Task: estimate the DFT (LDA) result for intermetallic MgScPt [No. 107] (lattice fixed to that of MgScNi).
Answer: density of states within about 0.2 eV of the Fermi level 0.625 states/eV per atom and mean Fermi velocity 4.398 10⁵ m/s

Q: What does DFT-PBEsol give for rock-salt zirconium(IV) carbide [No. 225] (biaxial ε∥ = +3%, (110) plane)?
A: The density of states within about 0.2 eV of the Fermi level is 0.156 states/eV per atom, the mean Fermi velocity is 5.472 10⁵ m/s, the energy relative to the unstrained cell is 34.63 meV/atom and the mean in-plane stress, positive in tension is 13.85 GPa.

Task: estimate the DFT-r2SCAN result for hexagonal PtSn (biaxial ε∥ = +1.5%, (0001) plane).
Answer: density of states within about 0.2 eV of the Fermi level 0.356 states/eV per atom, mean Fermi velocity 10.25 10⁵ m/s, energy relative to the unstrained cell 7.641 meV/atom and mean in-plane stress, positive in tension 3.779 GPa

Q: What does DFT-r2SCAN give for N1 P1 Sc2 [No. 123] (under 3 GPa)?
A: The density of states within about 0.2 eV of the Fermi level is 0.060 states/eV per atom.

Task: estimate the HSEsol result for titanium ruthenium molybdenum nitride (TiRu2MoN4) [No. 156].
Answer: density of states within about 0.2 eV of the Fermi level 0.374 states/eV per atom

Q: What does DFT-HSE06 give for intermetallic Pd5Cu [No. 189] (remark: doubtful)?
A: The density of states within about 0.2 eV of the Fermi level is 1.313 states/eV per atom.

Q: What does DFT-r2SCAN give for Cu2 P1 S4 [No. 121] (biaxial ε∥ = +2.4%, (001) plane)?
A: The density of states within about 0.2 eV of the Fermi level is 0.820 states/eV per atom, the energy relative to the unstrained cell is 0.524 meV/atom and the mean in-plane stress, positive in tension is 0.423 GPa.

Q: What does r2SCAN+D3(BJ)+SOC give for intermetallic WPtCu [No. 129] (biaxial ε∥ = -1%, (110) plane)?
A: The density of states within about 0.2 eV of the Fermi level is 0.408 states/eV per atom, the energy relative to the unstrained cell is 2.521 meV/atom and the mean in-plane stress, positive in tension is -2.895 GPa.

Task: estimate the DFT-HSE06 result for intermetallic Hf6NiGa2 [No. 189].
Answer: density of states within about 0.2 eV of the Fermi level 0.650 states/eV per atom, shear modulus (Hill average) 79.75 GPa, Young's modulus (Hill average) 198.3 GPa, elastic constant C11 227.6 GPa, elastic constant C12 87.25 GPa and elastic constant C13 76.98 GPa

Q: What does HISS give for MgPd5 [Cmmm]?
A: The density of states within about 0.2 eV of the Fermi level is 0.523 states/eV per atom, the shear modulus (Hill average) is 43.00 GPa, the Young's modulus (Hill average) is 117.5 GPa, the Poisson's ratio (Hill average) is 0.366, the longitudinal speed of sound in a polycrystal is 4.470 km/s and the transverse speed of sound in a polycrystal is 2.054 km/s.

Task: estimate the PBEsol+SOC result for chromium copper telluride (CrCuTe4) [No. 10] (lattice fixed to that of CrAuTe4).
Answer: density of states within about 0.2 eV of the Fermi level 0.390 states/eV per atom, largest spin moment on one atom 2.965 μB and largest orbital moment on one atom, in size 0.003 μB

Q: What does DFT-PBEsol give for LaFe2Si [R-3m]?
A: The density of states within about 0.2 eV of the Fermi level is 0.615 states/eV per atom, the mean Fermi velocity is 3.179 10⁵ m/s, the spin polarisation near the Fermi level is 3.80 %, the shear modulus (Hill average) is 46.35 GPa, the Young's modulus (Hill average) is 122.2 GPa and the elastic constant C11 is 250.0 GPa.